Simulation summary

Compound & Space group & Functional & Remark & net spin moment [μB per atom] \\
\hline
ScMnAl & P4/nmm & r2SCAN+rVV10 & - & 0.0 \\
FeCoAg2 & P4mm & r²SCAN & the magnetic order is undecided & 0.0 \\
CuAl & P2₁3 & r²SCAN & - & 0.0 \\
Tl5Si2 & Pmm2 & r²SCAN & - & 0.0 \\
VPd₆Ag & Fm3̄m & r²SCAN & - & 0.2 \\
MoFe₄Ir₇ & R3m & r²SCAN & - & 0.0 \\
Co₃Pd₄Be₅ & P4/mmm & r²SCAN & the magnetic order is undecided & 0.4 \\
rubidium hexafluorogermanate (Rb₂GeF₆) & I4̄2m & r²SCAN & - & 0.0 \\
MgV₆S₁₂ & P2₁/m & r²SCAN & the magnetic order is undecided & 0.4 \\
Mg₃ZrO₅ & Pmma & r²SCAN & - & 0.0 \\
Zn₄HfN₄ & C2/c & r²SCAN & - & 0.0 \\
Rb₄AgAu₃ & Im3̄m & r²SCAN & - & 0.0 \\